{"compound": "gaseous Y(tBu)Cl2", "system": "name: (tert-butyl)dichloroyttrium", "method": "G0W0@ωB97X-D3(BJ)//ωB97X-D3(BJ)", "remark": "not checked against measurements", "binding energy of occupied level 13 (counted from the highest, with levels of like energy grouped) [eV]": 23.1, "binding energy of occupied level 14 (counted from the highest, with levels of like energy grouped) [eV]": 23.6, "binding energy of occupied level 15 (counted from the highest, with levels of like energy grouped) [eV]": 25.3, "binding energy of occupied level 16 (counted from the highest, with levels of like energy grouped) [eV]": 33.0}
{"compound": "bare Al(111)", "system": "surface Al atom (bonded to 9 Al, and to C of the adsorbate; 0.2 Å above the adsorbate-free surface's top heavy atom; one of 2 alike) beside intact adsorbed CF2, coverage 0.91 per nm²", "method": "RPBE ΔSCF on r2SCAN+rVV10 geometries", "remark": "its lab check passed, but had no case like this; at best metastable, as a reacted form is lower", "core-level Al 2p3/2 binding energy (from the Fermi level, calibrated to one measured line) [eV]": 72.61, "core-level Al 2p3/2 binding-energy shift (relative to the substrate's own line) [eV]": -0.03}
{"compound": "WCl5 adsorbed on bare Pt(111)", "system": "coverage 0.94 per nm², intact", "method": "r2SCAN+rVV10", "remark": "this method missed its lab check; the program warned about an electronic state", "adsorption energy (negative if bound) [eV]": -2.95}
{"compound": "monoclinic hafnium(IV) oxide", "system": "F atom occupying an O lattice site neighboring a S atom occupying an O lattice site, in its lowest form at each charge", "method": "DD-r2SCAN", "remark": "not checked against measurements", "lowest principal value of the elastic dipole (positive if it expands the crystal) (charge +1, Fermi level at the valence band top) [eV]": -3.0, "middle principal value of the elastic dipole (positive if it expands the crystal) (charge +1, Fermi level at the valence band top) [eV]": 9.0, "highest principal value of the elastic dipole (positive if it expands the crystal) (charge +1, Fermi level at the valence band top) [eV]": 20.2}
{"compound": "amorphous In-Ga-Zn-O (In:Ga:Zn = 4:1:1)", "system": "In atom (bonded to 6 O; 3.53 Å from the defect) at interstitial H (charge -1; as a hydroxyl; nearest metals Zn at 2.4 Å, In at 2.6 Å, In at 2.7 Å, In at 3.0 Å and In at 3.3 Å)", "method": "LAK on r2SCAN geometries", "remark": "such values missed their lab check, which had only other elements; a learned potential made the glass; metals trap two of the electrons, and in HSE06 such forms are almost never as stable as charge +1; includes a lasting rearrangement of the glass", "quadrupole coupling C_Q of ¹¹⁵In [MHz]": 176}
{"compound": "the reaction Si2Cl6* → 2 SiCl3* on Si-terminated C54-TiSi2(111) precovered with 8.8 CH3 per nm²", "system": "1.36 nm² cell", "method": "harmonic transition-state theory on rev-vdW-DF2", "remark": "this method missed its lab check on clean surfaces' barriers; the surface itself rearranges; the layer rearranges into a higher form than its reference, and a lower one may exist; may include a further rebuilding of the surface; only an estimate, as no saddle converged; may be too fast, as any rise to the separated fragments isn't counted", "log10 of the forward rate constant in s⁻¹ (200 °C)": -34.3, "log10 of the forward rate constant in s⁻¹ (300 °C)": -26.3, "log10 of the forward rate constant in s⁻¹ (400 °C)": -20.7, "log10 of the reaction probability per collision from the gas (300 °C, if the layer doesn't block it)": -39.9}
{"compound": "reaction Mo(CH2CHCH2)Cp(CO)2* + O* → Mo(CH2CHCH2)(CO)2* + cyclo[CH(O)CHCHCHCH]* on Mo(321) precovered with 10.8 O per nm²", "system": "1.67 nm² cell", "method": "optB88-vdW//rev-vdW-DF2", "remark": "the same calculation in rev-vdW-DF2 missed its lab check on clean surfaces' barriers; the barrier may be far too high, as the path may not begin at the reactant's lowest pose; the clean surface was searched harder than the layer; only an estimate, as no saddle converged; it binds differently on the clean surface; the clean surface's cell may differ in width; the clean surface's value is doubtful", "energy of the transition state less that on the clean surface, both relative to the gas [eV]": 5.62}
{"compound": "gas-phase dissociative ionization e⁻ + GaCl(NMe2) → GaCl + NMe2⁺ (rearranged) + 2 e⁻", "method": "PBE0-D3(BJ)//ωB97X-D3(BJ)", "remark": "not checked against measurements", "thermochemical threshold energy at 0 K [eV]": 6.70}
{"compound": "zinc-blende indium monophosphide", "space_group": "F-43m, #216", "system": "P-on-In antisite defect, charge 0, C3v symmetry, local vibrational mode: the highest of 6, 2-fold degenerate", "method": "r²SCAN", "harmonic wavenumber [cm-1]": 394, "harmonic wavenumber (64-site cell, one k-point) [cm-1]": 394}
{"compound": "amorphous In-Zn-O with In:Zn = 1:5", "system": "Zn atom (bonded to 4 O; 2.39 Å from the defect) at interstitial H (charge +1; as a hydroxyl; nearest metals Zn at 2.4 Å, Zn at 2.4 Å, Zn at 2.5 Å, Zn at 2.8 Å and Zn at 2.8 Å)", "method": "r²SCAN", "remark": "such values missed their lab check; a learned potential made the glass", "quadrupole coupling C_Q of ⁶⁷Zn [MHz]": 26.3, "field-gradient asymmetry η": 0.32}
{"compound": "the gas-phase ligand exchange Mo(CH2CHCH2)4 + AlH3 → MoH(CH2CHCH2)3 + AlH2(CH2CHCH2)", "method": "ωB97X-D3(BJ)", "Mo-C distance (reacting bond in the first reactant) [Å]": 2.29, "Mo-C Mayer bond order (reacting bond in the first reactant)": 1.93, "Hirshfeld charge on the Mo in the first reactant [e]": 0.48, "Al-H distance (reacting bond in the second reactant) [Å]": 1.59, "Al-H Mayer bond order (reacting bond in the second reactant)": 0.95, "Hirshfeld charge on the Al in the second reactant [e]": 0.49}
{"compound": "nickel", "space_group": "Fm-3m, #225", "system": "free-standing 0.52 nm thick (100) film, 3 atomic layers", "method": "GGA-PBEsol", "remark": "not checked against measurements", "excess energy over the bulk crystal (0 K) [eV/atom]": 0.656, "excess energy per nominal surface area (0 K) [J/m²]": 2.63}
{"compound": "thermal ALD of Rh on Rh(100) from [RhCl(CO)2]2, then N2H4", "system": "doses: 10 Pa for 2 s then 100 Pa for 10 s, with 5 s purges", "method": "a mean-field microkinetic model on RPBE//rev-vdW-DF2 (worse than guessing on published processes)", "remark": "this model missed its lab check; depends on steps whose barriers are unknown; the model has no sink for the precursor's carbon, so any that stays limits growth; no growth of Rh; that may be false, as this functional puts deposition too far uphill", "net Rh growth per cycle (100 °C) [atoms/nm²]": 0.028}
{"compound": "hydroxylated α-Al2O3 (0001) facet with bridge-bonded OH at a surface concentration of 15.3/nm²", "system": "C atom (in a molecule with no bond to the surface; bonded to 3 C and Ru; one of 3 alike) of intact adsorbed (2,4-dimethylpentadienyl)(ethylcyclopentadienyl)ruthenium, coverage 0.73 per nm²", "method": "r2SCAN+rVV10", "shortest bond length C-C [Å]": 1.42, "longest bond length C-C [Å]": 1.50, "bond length C-Ru [Å]": 2.16, "height above the adsorbate-free surface's top heavy atom [Å]": 4.2}
{"compound": "aqueous-phase reaction of NH2O⁻ with Ge(GeH3)3-GeH3 (Ge cluster model) that breaks the Ge-Ge bond", "system": "3 further explicit waters, etchant at 1 mol/L, direct path with no adduct", "method": "ωB97M-V/SMD//B3LYP-D4", "remark": "this method missed its lab check; no saddle was found, so a constrained structure stands in for it", "Gibbs energy of the first transition state relative to the separated reactants (Ge-O forms and Ge-Ge breaks, 25 °C) [kJ/mol]": 87.8}
{"compound": "amorphous In-Ga-Zn-O (In:Ga:Zn = 2:1:3)", "system": "Zn atom (neighbours O at 1.90, 1.98, 1.99 and 2.04 Å; nearest metal Zn at 2.82 Å; 2.39 Å from the defect) at an O vacancy (charge +2; the missing O was bonded to 2 In and 1 Zn; nearest metals Zn at 2.4 Å, Zn at 2.6 Å, In at 2.7 Å, In at 3.0 Å and In at 3.1 Å)", "method": "r²SCAN", "remark": "not checked against measurements; a learned potential made the glass; without the cell's charged background, about 0.2 eV higher per unit of positive charge; with the core hole its sign may differ", "initial-state Zn 1s binding-energy shift (relative to its element's mean in the defect-free film) [eV]": 0.84, "initial-state Zn 1s binding-energy shift (relative to the same atom without the defect) [eV]": 0.44}